Be4Co3S7 [I-4m2] by r²SCAN → net magnetization 0.00 Bohr magnetons per atom